Calculations on the (110) surface of MgNi2Sb (Fm-3m) (10.8 Å film) with DFT (LDA) yield a computed band-gap energy of 0.00 eV.